Relaxed structures from a DFT study of Si at the coincidence interface of Cu(001) with TiN(001)

They can include metastable forms and reference structures, such as a clean host or a free molecule. Learned potentials proposed many of the starting structures, and made any amorphous part.

A periodic cell (Cu104N36SiTi36), relaxed in r2SCAN with the first 31 atoms held:
177
Lattice="-7.5849 5.0566 0 -5.0566 -7.5849 0 3.7924 -2.5283 23.6599" pbc="T T T"
Ti -2.956 -7.203 19.231
Ti -5.434 -5.484 19.231
N -3.381 -5.057 19.236
Ti -1.305 -4.626 19.229
Ti -8.009 -3.838 19.235
Ti -3.754 -2.96 19.229
N -1.678 -2.529 19.236
Ti 0.374 -2.102 19.231
N 2.525 -1.682 19.234
Ti -2.104 -0.383 19.231
N -0.001 -0.001 19.191
Ti -4.635 1.309 19.235
N -2.529 1.681 19.234
N -0.866 -6.723 19.313
N 0.861 -4.191 19.315
N -5.921 -3.395 19.315
Ti -6.322 -1.265 19.269
N -4.193 -0.863 19.313
Cu -1.182 -6.408 21.412
Cu 1.172 -3.877 21.412
Cu -6.232 -3.709 21.412
Cu -3.877 -1.178 21.412
Cu -6.346 -6.317 21.674
Cu -3.788 -6.297 21.678
Cu -1.272 -1.289 21.678
Cu 1.286 -1.269 21.674
Cu -1.25 -8.886 21.751
Cu -3.756 -3.778 21.751
Cu -1.303 -3.808 21.751
Cu -3.809 1.3 21.751
Cu -6.322 -1.265 21.855
Cu -5.064 -6.324 1.546
Cu -10.115 -3.798 1.539
Cu -7.589 -3.788 1.538
Cu -5.049 1.258 1.539
Cu -2.524 1.269 1.54
Cu -7.574 3.796 1.548
Cu -5.047 -3.801 1.563
Cu -2.526 -3.79 1.558
Cu -10.1 -1.257 1.565
Cu -7.58 -1.275 1.553
Cu -5.056 -1.25 1.556
Cu -2.539 -1.272 1.563
Cu -7.59 1.274 1.564
Cu -6.325 -5.054 3.33
Cu -3.789 -5.06 3.348
Cu -11.371 -2.528 3.337
Cu -8.852 -2.539 3.342
Cu -6.316 -2.529 3.339
Cu -1.261 -2.52 3.349
Cu -6.317 0.006 3.345
Cu -3.782 0.012 3.346
Cu -1.265 -0.001 3.336
Cu -6.307 2.525 3.33
Cu -3.79 2.528 3.327
Cu -3.793 -2.523 3.356
Cu -8.841 -0.001 3.352
Cu -5.074 -6.32 5.11
Cu -10.105 -3.822 5.132
Cu -7.585 -3.813 5.121
Cu -5.07 -3.799 5.125
Cu -2.523 -3.789 5.126
Cu -10.121 -1.282 5.135
Cu -7.579 -1.271 5.113
Cu -5.05 -1.251 5.127
Cu 0.024 -1.267 5.115
Cu -2.51 -1.243 5.135
Cu -7.564 1.286 5.128
Cu -5.037 1.28 5.137
Cu -2.527 1.292 5.142
Cu -3.809 -7.65 6.897
Cu -3.855 -5.088 6.89
Cu -8.836 -2.577 6.873
Cu -6.32 -2.546 6.89
Cu -3.792 -2.546 6.89
Cu -1.188 -2.496 6.926
Cu -8.83 0.013 6.864
Cu -6.318 0.028 6.892
Cu -3.782 0.052 6.926
Cu -1.232 0.076 6.927
Cu -8.844 -5.05 7.028
Cu -6.357 -5.047 7
Cu -6.265 2.524 6.996
Cu -2.536 -6.44 8.49
Cu -2.52 -3.822 8.546
Si -2.477 -1.138 8.459
Cu -5.067 -1.358 8.619
Cu -7.573 -1.169 8.618
Cu -7.596 -3.674 8.712
Cu -5.067 1.168 8.734
Cu -5.069 -6.325 8.776
Cu -5.044 -3.856 8.825
Cu 0.079 -1.246 8.774
Cu -7.588 1.31 8.837
Cu -10.02 -4.019 9.209
Cu -2.611 1.503 9.203
Cu -1.712 -2.39 10.229
Cu -3.365 -5.176 10.275
Cu -6.34 -2.496 10.43
Cu -8.885 -1.998 10.393
Cu -3.695 -0.539 10.352
Cu -6.296 -0.072 10.451
Cu -3.761 -7.517 10.589
Cu -1.231 -0.057 10.563
Cu -5.698 -5.222 10.959
Cu -1.089 -4.612 10.988
Cu -3.986 -2.963 11.006
Cu 0.628 -2.362 10.965
Cu -8.034 -4.158 11.053
Cu -4.619 1.593 11.069
Ti -1.697 -2.486 12.946
N -2.971 -7.173 12.967
N -5.494 -5.472 12.983
Ti -3.37 -5.1 12.956
N -1.26 -4.644 12.982
Ti -10.129 -4.142 12.999
N -8.02 -3.797 13.012
Ti -5.922 -3.348 13.021
N -3.807 -2.947 12.99
N 0.429 -2.12 12.982
Ti -8.379 -1.68 12.972
N -6.325 -1.266 13.014
Ti -4.27 -0.85 12.975
N -2.098 -0.422 12.973
Ti -0.006 -0.003 12.991
Ti -6.734 0.816 13.021
N -4.629 1.26 13.022
Ti -2.516 1.601 12.997
N -3.373 -5.059 15.015
N -1.69 -2.531 15.015
N -8.429 -1.685 15.046
N -4.22 -0.848 15.049
N -0.004 -0.003 15.026
N -2.529 1.679 15.034
N -5.063 3.372 15.032
Ti -2.942 -7.155 15.08
Ti -5.479 -5.475 15.065
Ti -1.276 -4.633 15.064
Ti -8.016 -3.803 15.068
N -5.904 -3.374 15.06
Ti -3.786 -2.953 15.065
Ti 0.415 -2.114 15.064
Ti -6.325 -1.266 15.116
Ti -2.122 -0.435 15.082
N -6.746 0.841 15.06
Ti -4.634 1.267 15.07
Ti -2.534 -9.263 17.159
N -2.949 -7.165 17.19
Ti -0.839 -6.74 17.189
N -5.476 -5.477 17.184
Ti -3.367 -5.068 17.157
N -1.265 -4.635 17.187
Ti 0.839 -4.223 17.183
N -8.005 -3.793 17.196
Ti -5.902 -3.365 17.184
N -3.797 -2.953 17.189
Ti -1.694 -2.521 17.159
N 0.416 -2.11 17.184
N -6.323 -1.265 17.236
Ti -4.223 -0.847 17.186
N -2.112 -0.422 17.193
Ti -0.001 -0.002 17.154
N -4.641 1.263 17.198
Ti -2.525 1.674 17.158
Cu -2.512 -7.56 23.394
Cu 0.005 -7.61 23.433
Cu -2.505 -5.087 23.436
Cu -0.026 -5.06 23.434
Cu -7.551 -5.033 23.432
Cu -5.08 -5.042 23.396
Cu 2.495 -2.552 23.435
Cu -5.031 -2.524 23.434
Cu -2.55 -2.5 23.437
Cu 0.024 -2.544 23.394
Cu -5.06 0.024 23.431
Cu -2.545 -0.026 23.396
Cu 0 0 23.419

A periodic cell (Cu104N36SiTi36), relaxed in r2SCAN with the first 31 atoms held:
177
Lattice="-7.5849 5.0566 0 -5.0566 -7.5849 0 3.7924 -2.5283 23.6599" pbc="T T T"
Ti -2.956 -7.203 19.231
Ti -5.434 -5.484 19.231
N -3.381 -5.057 19.236
Ti -1.305 -4.626 19.229
Ti -8.009 -3.838 19.235
Ti -3.754 -2.96 19.229
N -1.678 -2.529 19.236
Ti 0.374 -2.102 19.231
N 2.525 -1.682 19.234
Ti -2.104 -0.383 19.231
N -0.001 -0.001 19.191
Ti -4.635 1.309 19.235
N -2.529 1.681 19.234
N -0.866 -6.723 19.313
N 0.861 -4.191 19.315
N -5.921 -3.395 19.315
Ti -6.322 -1.265 19.269
N -4.193 -0.863 19.313
Cu -1.182 -6.408 21.412
Cu 1.172 -3.877 21.412
Cu -6.232 -3.709 21.412
Cu -3.877 -1.178 21.412
Cu -6.346 -6.317 21.674
Cu -3.788 -6.297 21.678
Cu -1.272 -1.289 21.678
Cu 1.286 -1.269 21.674
Cu -1.25 -8.886 21.751
Cu -3.756 -3.778 21.751
Cu -1.303 -3.808 21.751
Cu -3.809 1.3 21.751
Cu -6.322 -1.265 21.855
Cu -5.087 -6.314 1.541
Cu -10.135 -3.785 1.537
Cu -7.612 -3.775 1.537
Cu -5.079 -1.239 1.55
Cu -5.075 1.271 1.536
Cu -2.55 1.28 1.536
Cu -7.597 3.807 1.545
Cu -5.071 -3.788 1.56
Cu -2.551 -3.78 1.556
Cu -7.605 -1.261 1.551
Cu -2.564 -1.26 1.562
Cu -10.121 -1.244 1.559
Cu -7.611 1.286 1.561
Cu -6.359 -5.038 3.319
Cu -3.824 -5.046 3.341
Cu -11.403 -2.507 3.328
Cu -8.885 -2.518 3.34
Cu -6.353 -2.51 3.334
Cu -1.295 -2.506 3.344
Cu -6.35 0.021 3.338
Cu -3.82 0.03 3.344
Cu -1.3 0.016 3.327
Cu -6.34 2.547 3.328
Cu -3.825 2.544 3.325
Cu -3.832 -2.506 3.35
Cu -8.877 0.018 3.351
Cu -5.117 -6.298 5.106
Cu -10.146 -3.783 5.132
Cu -7.631 -3.792 5.114
Cu -5.123 -3.786 5.113
Cu -2.578 -3.768 5.119
Cu -10.169 -1.257 5.136
Cu -7.626 -1.251 5.116
Cu -5.103 -1.232 5.123
Cu -2.557 -1.225 5.126
Cu -0.02 -1.235 5.102
Cu -7.604 1.304 5.114
Cu -5.085 1.312 5.131
Cu -2.56 1.314 5.13
Cu -3.87 -7.614 6.903
Cu -3.924 -5.054 6.89
Cu -8.883 -2.546 6.894
Cu -6.389 -2.537 6.888
Cu -3.868 -2.514 6.865
Cu -1.253 -2.463 6.874
Cu -8.89 0.039 6.853
Cu -6.378 0.054 6.882
Cu -3.824 0.07 6.87
Cu -1.29 0.091 6.906
Cu -8.873 -5.018 7.007
Cu -6.409 -5.023 7.006
Cu -6.326 2.577 6.972
Cu -2.602 -6.389 8.483
Cu -2.591 -3.766 8.503
Cu -2.568 -1.145 8.511
Cu -5.147 -1.322 8.574
Cu -7.637 -3.638 8.746
Cu -7.666 -1.108 8.675
Cu -5.058 1.226 8.657
Cu -5.167 -6.295 8.767
Cu -0.041 -1.203 8.765
Cu -7.658 1.382 8.764
Cu -5.102 -3.807 8.872
Cu -10.118 -3.948 9.116
Cu -2.63 1.512 9.216
Cu -3.339 -5.119 10.283
Cu -1.735 -2.472 10.268
Si -6.301 0.132 10.293
Cu -9.025 -2.076 10.407
Cu -3.868 -0.515 10.374
Cu -3.904 -7.454 10.514
Cu -6.392 -2.295 10.488
Cu -1.39 -0.114 10.635
Cu 0.611 -2.289 10.949
Cu -5.668 -5.288 10.985
Cu -0.996 -4.712 10.969
Cu -4.025 -2.925 11.002
Cu -4.625 1.678 11.032
Cu -7.952 -4.134 11.07
Ti -3.345 -5.106 12.95
Ti -5.038 -7.585 12.991
N -2.942 -7.175 12.985
N -5.474 -5.479 12.994
N -1.235 -4.653 12.972
Ti -10.112 -4.136 13.002
N -8 -3.805 13.027
Ti -5.905 -3.357 13.03
N -3.785 -2.955 12.987
Ti -1.676 -2.497 12.953
N 0.446 -2.125 12.973
Ti -8.373 -1.7 13.005
N -6.309 -1.293 13.047
Ti -4.244 -0.862 12.993
N -2.074 -0.426 12.962
Ti -6.699 0.801 12.975
N -4.605 1.255 13.013
Ti -2.514 1.602 12.999
N -3.357 -5.063 15.016
N -10.107 -4.217 15.034
N -1.675 -2.536 15.012
N -4.203 -0.854 15.049
N 0.009 -0.009 15.025
N -2.519 1.672 15.035
Ti -2.936 -7.157 15.088
Ti -5.464 -5.481 15.069
Ti -1.25 -4.633 15.065
Ti -7.999 -3.813 15.081
N -5.889 -3.38 15.066
Ti -3.775 -2.967 15.067
Ti 0.431 -2.128 15.06
N -8.416 -1.692 15.056
Ti -6.31 -1.266 15.119
Ti -2.102 -0.437 15.08
N -6.73 0.833 15.058
Ti -4.633 1.265 15.073
N -2.944 -7.168 17.196
Ti -0.833 -6.74 17.186
N -5.471 -5.481 17.185
Ti -3.361 -5.069 17.159
N -1.259 -4.636 17.187
Ti 0.847 -4.226 17.191
N -8.001 -3.796 17.201
Ti -5.895 -3.37 17.187
N -3.788 -2.954 17.19
Ti -1.684 -2.527 17.153
N 0.42 -2.113 17.182
Ti 2.526 -1.684 17.159
N -6.316 -1.268 17.237
Ti -4.214 -0.848 17.187
N -2.106 -0.425 17.191
Ti 0.002 -0.003 17.153
N -4.634 1.26 17.197
Ti -2.521 1.673 17.16
Cu -2.524 -7.555 23.393
Cu -0.008 -7.603 23.432
Cu -2.519 -5.078 23.438
Cu -0.037 -5.056 23.429
Cu -7.562 -5.029 23.433
Cu -5.092 -5.036 23.391
Cu -5.042 -2.519 23.433
Cu -2.564 -2.491 23.431
Cu 0.012 -2.537 23.395
Cu 2.482 -2.547 23.431
Cu -5.074 0.031 23.431
Cu -2.555 -0.019 23.395
Cu -0.011 0.006 23.418

A periodic cell (Cu104N36SiTi36), relaxed in r2SCAN with the first 31 atoms held:
177
Lattice="-7.5849 5.0566 0 -5.0566 -7.5849 0 3.7924 -2.5283 23.6599" pbc="T T T"
Ti -2.956 -7.203 19.231
Ti -5.434 -5.484 19.231
N -3.381 -5.057 19.236
Ti -1.305 -4.626 19.229
Ti -8.009 -3.838 19.235
Ti -3.754 -2.96 19.229
N -1.678 -2.529 19.236
Ti 0.374 -2.102 19.231
N 2.525 -1.682 19.234
Ti -2.104 -0.383 19.231
N -0.001 -0.001 19.191
Ti -4.635 1.309 19.235
N -2.529 1.681 19.234
N -0.866 -6.723 19.313
N 0.861 -4.191 19.315
N -5.921 -3.395 19.315
Ti -6.322 -1.265 19.269
N -4.193 -0.863 19.313
Cu -1.182 -6.408 21.412
Cu 1.172 -3.877 21.412
Cu -6.232 -3.709 21.412
Cu -3.877 -1.178 21.412
Cu -6.346 -6.317 21.674
Cu -3.788 -6.297 21.678
Cu -1.272 -1.289 21.678
Cu 1.286 -1.269 21.674
Cu -1.25 -8.886 21.751
Cu -3.756 -3.778 21.751
Cu -1.303 -3.808 21.751
Cu -3.809 1.3 21.751
Cu -6.322 -1.265 21.855
Cu -5.068 -6.323 1.549
Cu -10.115 -3.793 1.543
Cu -7.59 -3.784 1.54
Cu -5.053 1.262 1.54
Cu -2.526 1.27 1.542
Cu -7.578 3.8 1.549
Cu -5.051 -3.798 1.565
Cu -2.53 -3.787 1.562
Cu -10.1 -1.253 1.566
Cu -7.584 -1.274 1.555
Cu -5.058 -1.251 1.556
Cu -2.54 -1.271 1.565
Cu -7.593 1.277 1.565
Cu -8.849 -5.054 3.327
Cu -6.332 -5.052 3.33
Cu -3.793 -5.056 3.348
Cu -11.372 -2.522 3.337
Cu -6.322 -2.525 3.347
Cu -6.319 0.006 3.34
Cu -3.786 0.013 3.346
Cu -1.27 0 3.343
Cu -6.312 2.532 3.329
Cu -8.853 -2.533 3.351
Cu -3.799 -2.518 3.361
Cu -1.264 -2.518 3.356
Cu -8.842 0.004 3.357
Cu -5.075 -6.312 5.107
Cu -10.11 -3.816 5.14
Cu -7.596 -3.813 5.133
Cu -5.083 -3.8 5.122
Cu -2.531 -3.786 5.125
Cu -10.124 -1.273 5.139
Cu -7.578 -1.261 5.13
Cu 0.026 -1.265 5.117
Cu -5.058 -1.242 5.138
Cu -7.555 1.282 5.13
Cu -5.047 1.289 5.124
Cu -2.532 1.297 5.146
Cu -2.521 -1.239 5.152
Cu -3.821 -7.637 6.896
Cu -3.866 -5.078 6.898
Cu -8.846 -2.569 6.886
Cu -6.331 -2.545 6.899
Cu -3.81 -2.545 6.876
Cu -1.188 -2.498 6.889
Cu -8.842 0.019 6.868
Cu -6.318 0.041 6.933
Cu -3.789 0.064 6.918
Cu -1.232 0.074 6.901
Cu -6.36 -5.044 7.005
Cu -6.262 2.541 7.035
Cu -8.841 -5.045 7.054
Cu -2.564 -6.432 8.497
Cu -2.521 -3.795 8.535
Cu -2.488 -1.174 8.485
Cu -5.068 -1.349 8.626
Cu -7.616 -1.16 8.64
Cu -7.586 -3.659 8.733
Si -5.013 1.17 8.696
Cu -5.115 -6.319 8.776
Cu -5.043 -3.83 8.835
Cu 0.04 -1.216 8.777
Cu -7.596 1.354 8.825
Cu -10.041 -4.055 9.238
Cu -2.62 1.497 9.219
Cu -3.37 -5.141 10.272
Cu -1.703 -2.434 10.278
Cu -8.926 -2.031 10.398
Cu -3.716 -0.526 10.39
Cu -6.285 -0.008 10.378
Cu -6.357 -2.449 10.454
Cu -3.792 -7.487 10.572
Cu -1.264 -0.086 10.573
Cu -5.701 -5.24 10.961
Cu -1.066 -4.664 10.981
Cu -3.995 -2.921 10.992
Cu 0.61 -2.315 10.982
Cu -4.633 1.621 11.03
Cu -8.012 -4.15 11.07
Ti -3.364 -5.099 12.945
N -2.965 -7.173 12.972
N -5.492 -5.473 12.982
N -1.256 -4.646 12.978
Ti -10.126 -4.137 12.999
N -8.017 -3.797 13.021
Ti -5.914 -3.35 13.024
N -3.804 -2.948 12.986
Ti -1.697 -2.49 12.953
N 0.431 -2.119 12.99
Ti -8.375 -1.682 12.981
N -6.322 -1.27 13.021
Ti -4.267 -0.85 12.977
N -2.092 -0.419 12.978
Ti -0.001 0 12.994
Ti -6.729 0.811 13.013
N -4.628 1.262 12.996
Ti -2.518 1.603 13
N -3.37 -5.06 15.013
N -1.689 -2.532 15.015
N -8.427 -1.685 15.049
N -4.218 -0.848 15.048
N -0.002 -0.003 15.026
N -2.528 1.679 15.034
N -5.061 3.372 15.034
Ti -2.941 -7.154 15.082
Ti -5.476 -5.474 15.066
Ti -1.273 -4.634 15.063
Ti -8.014 -3.802 15.072
N -5.901 -3.375 15.061
Ti -3.786 -2.956 15.066
Ti 0.418 -2.116 15.065
Ti -6.321 -1.266 15.118
Ti -2.119 -0.434 15.082
N -6.743 0.84 15.057
Ti -4.635 1.269 15.068
Ti -2.534 -9.264 17.157
N -2.948 -7.165 17.192
Ti -0.838 -6.739 17.188
N -5.475 -5.478 17.185
Ti -3.365 -5.067 17.16
N -1.264 -4.635 17.187
Ti 0.841 -4.223 17.183
N -8.004 -3.793 17.198
Ti -5.898 -3.366 17.184
N -3.795 -2.952 17.188
Ti -1.694 -2.522 17.158
N 0.415 -2.11 17.185
N -6.322 -1.266 17.236
Ti -4.221 -0.847 17.187
N -2.111 -0.423 17.193
Ti -0.001 -0.001 17.155
N -4.639 1.263 17.196
Ti -2.526 1.674 17.157
Cu -2.514 -7.559 23.395
Cu 0.003 -7.609 23.434
Cu -2.507 -5.085 23.438
Cu -0.027 -5.06 23.433
Cu -7.552 -5.033 23.434
Cu -5.081 -5.041 23.396
Cu 2.493 -2.551 23.434
Cu -5.032 -2.523 23.434
Cu -2.552 -2.498 23.438
Cu 0.022 -2.543 23.398
Cu -5.061 0.025 23.433
Cu -2.545 -0.022 23.398
Cu -0.001 0.001 23.422

A periodic cell (Cu104N36SiTi36), relaxed in r2SCAN with the first 31 atoms held:
177
Lattice="-7.5849 5.0566 0 -5.0566 -7.5849 0 3.7924 -2.5283 23.6599" pbc="T T T"
Ti -2.956 -7.203 19.231
Ti -5.434 -5.484 19.231
N -3.381 -5.057 19.236
Ti -1.305 -4.626 19.229
Ti -8.009 -3.838 19.235
Ti -3.754 -2.96 19.229
N -1.678 -2.529 19.236
Ti 0.374 -2.102 19.231
N 2.525 -1.682 19.234
Ti -2.104 -0.383 19.231
N -0.001 -0.001 19.191
Ti -4.635 1.309 19.235
N -2.529 1.681 19.234
N -0.866 -6.723 19.313
N 0.861 -4.191 19.315
N -5.921 -3.395 19.315
Ti -6.322 -1.265 19.269
N -4.193 -0.863 19.313
Cu -1.182 -6.408 21.412
Cu 1.172 -3.877 21.412
Cu -6.232 -3.709 21.412
Cu -3.877 -1.178 21.412
Cu -6.346 -6.317 21.674
Cu -3.788 -6.297 21.678
Cu -1.272 -1.289 21.678
Cu 1.286 -1.269 21.674
Cu -1.25 -8.886 21.751
Cu -3.756 -3.778 21.751
Cu -1.303 -3.808 21.751
Cu -3.809 1.3 21.751
Cu -6.322 -1.265 21.855
Cu -5.083 -6.315 1.542
Cu -10.13 -3.788 1.539
Cu -7.605 -3.777 1.531
Cu -5.073 -1.243 1.55
Cu -5.064 1.27 1.532
Cu -2.54 1.276 1.534
Cu -7.593 3.807 1.542
Cu -5.065 -3.793 1.56
Cu -2.544 -3.783 1.552
Cu -7.596 -1.266 1.55
Cu -2.555 -1.262 1.559
Cu -10.116 -1.246 1.557
Cu -7.607 1.281 1.558
Cu -6.356 -5.04 3.319
Cu -3.816 -5.047 3.342
Cu -11.396 -2.51 3.327
Cu -8.874 -2.523 3.337
Cu -6.341 -2.518 3.337
Cu -3.818 -2.51 3.345
Cu -1.288 -2.509 3.341
Cu -8.865 0.012 3.344
Cu -6.332 0.02 3.331
Cu -3.807 0.025 3.341
Cu -1.294 0.01 3.333
Cu -6.334 2.541 3.319
Cu -3.812 2.54 3.319
Cu -5.115 -6.292 5.093
Cu -10.139 -3.796 5.12
Cu -7.618 -3.801 5.119
Cu -5.108 -3.786 5.116
Cu -2.559 -3.772 5.113
Cu -10.15 -1.254 5.125
Cu -0.015 -1.254 5.098
Cu -7.592 -1.245 5.102
Cu -5.078 -1.237 5.123
Cu -2.551 -1.229 5.139
Cu -7.592 1.288 5.108
Cu -5.072 1.306 5.123
Cu -2.561 1.308 5.14
Cu -3.864 -7.605 6.846
Cu -8.849 -2.525 6.828
Cu -3.901 -5.061 6.887
Cu -6.354 -2.541 6.905
Cu -3.839 -2.528 6.867
Cu -1.237 -2.495 6.882
Cu -8.87 0.037 6.864
Cu -6.339 0.045 6.892
Cu -3.82 0.086 6.903
Cu -1.266 0.076 6.898
Cu -8.907 -5.009 7.026
Cu -6.415 -5.034 7.001
Cu -6.331 2.545 6.957
Cu -2.571 -6.421 8.452
Cu -2.588 -3.774 8.546
Cu -2.521 -1.157 8.486
Cu -5.088 -1.321 8.608
Cu -7.6 -1.152 8.62
Cu -5.143 -6.317 8.745
Cu -7.687 -3.665 8.721
Cu 0.046 -1.258 8.734
Cu -5.101 1.241 8.721
Cu -5.091 -3.836 8.83
Cu -7.67 1.309 8.796
Cu -2.616 1.455 9.158
Si -9.948 -4.147 9.6
Cu -3.371 -5.192 10.265
Cu -1.686 -2.432 10.267
Cu -6.352 -2.46 10.431
Cu -8.938 -2.034 10.376
Cu -3.752 -0.556 10.387
Cu -6.312 -0.029 10.418
Cu -3.831 -7.541 10.471
Cu -1.289 -0.086 10.559
Cu 0.651 -2.398 10.945
Cu -5.682 -5.265 10.966
Cu -1.088 -4.675 10.986
Cu -3.978 -2.967 10.985
Cu -7.976 -4.162 11.098
Cu -4.589 1.571 11.11
Ti -1.68 -2.496 12.948
Ti -5.04 -7.592 12.987
N -2.949 -7.178 12.989
N -5.476 -5.483 12.99
Ti -3.354 -5.111 12.95
N -1.244 -4.65 12.988
Ti -10.119 -4.14 12.99
N -8 -3.799 13.036
Ti -5.902 -3.356 13.019
N -3.793 -2.954 12.982
N 0.446 -2.125 12.983
Ti -8.366 -1.687 12.983
N -6.313 -1.276 13.021
Ti -4.256 -0.864 12.974
N -2.08 -0.427 12.977
Ti -6.726 0.803 13.025
N -4.614 1.247 13.035
Ti -2.49 1.589 13.014
N -3.362 -5.064 15.017
N -1.679 -2.537 15.014
N 0.008 -0.009 15.025
N -2.517 1.672 15.04
N -5.052 3.365 15.035
Ti -2.931 -7.162 15.087
Ti -5.463 -5.479 15.071
Ti -1.269 -4.638 15.07
Ti -8.007 -3.807 15.076
N -5.892 -3.38 15.062
Ti -3.778 -2.959 15.067
Ti 0.429 -2.117 15.069
N -8.418 -1.69 15.052
Ti -6.313 -1.273 15.121
N -4.209 -0.855 15.05
Ti -2.109 -0.444 15.084
N -6.736 0.835 15.061
Ti -4.623 1.26 15.077
Ti -2.531 -9.265 17.163
N -2.944 -7.167 17.195
Ti -0.833 -6.745 17.19
N -5.471 -5.48 17.187
Ti -3.363 -5.07 17.159
N -1.26 -4.637 17.19
Ti 0.846 -4.224 17.184
N -8 -3.796 17.199
Ti -5.895 -3.366 17.186
N -3.791 -2.956 17.189
Ti -1.69 -2.522 17.158
N 0.419 -2.113 17.185
N -6.319 -1.268 17.238
Ti -4.218 -0.851 17.19
N -2.107 -0.425 17.194
Ti 0.004 -0.006 17.155
N -4.635 1.26 17.198
Ti -2.522 1.672 17.16
Cu -2.521 -7.557 23.391
Cu -0.006 -7.604 23.43
Cu -2.514 -5.08 23.436
Cu -0.034 -5.057 23.43
Cu -7.559 -5.03 23.433
Cu -5.09 -5.036 23.393
Cu -5.038 -2.522 23.43
Cu -2.56 -2.493 23.433
Cu 0.014 -2.54 23.394
Cu 2.486 -2.548 23.427
Cu -5.069 0.029 23.43
Cu -2.553 -0.02 23.394
Cu -0.008 0.006 23.417
